DFT results

formula & space group & case & functional & distance from H to its nearest atom (in the bulk, charge +1) [Å] & Löwdin charge of H (in the bulk, charge +1) [e] \\
\hline
SiC & P63mc & interstitial H at the Si core of the basal 90° Shockley partial, 4H polytype, Burgers vector 1/3⟨1-100⟩, line along ⟨11-20⟩, glide plane (0001), core structure: glide set, with the single-period reconstruction, one defect per 12.3 Å of line & r²SCAN & 1.11 & 0.27 \\